Calculated properties

[PBEsol + Boltzmann transport] fluorite AuAl2(110) roughened by a half-monolayer strip of its own atoms between two straight steps, steps about 12.0 Å apart, 102 Å² surface cell (remark: the same calculation in r2SCAN missed its lab check on pure metals; the bare face reconstructs in this cell): diffuseness 1 - p of electron scattering (share of drift momentum lost, 0 if specular) = 0.480, added resistivity times thickness per surface of a thick film (averaged over current directions) = 8.43 μΩ cm nm, added resistivity times thickness per surface of a thick film (current along [1-10], parallel to the steps) = 6.40 μΩ cm nm, added resistivity times thickness per surface of a thick film (current along [001], across the steps) = 10.50 μΩ cm nm
[PBEsol + Boltzmann transport] Al-terminated θ-CuAl2(110) with 8.0 N atoms per nm², deposited at random and annealed, mean of 2 samples, cut with its top layer 1.35 Å above the next (Al) layer, termination variant 1, 163 Å² surface cell (remark: the same calculation in r2SCAN missed its lab check on pure metals): diffuseness 1 - p of electron scattering (share of drift momentum lost, 0 if specular) = 0.923, added resistivity times thickness per surface of a thick film (averaged over current directions) = 11.53 μΩ cm nm, added resistivity times thickness per surface of a thick film (current along [001]) = 10.79 μΩ cm nm, added resistivity times thickness per surface of a thick film (current along [1-10]) = 12.26 μΩ cm nm